Q: What does r2SCAN give for clinocervantite (SbO2)?
A: The min. NN distance for Sb is 1.971 Å.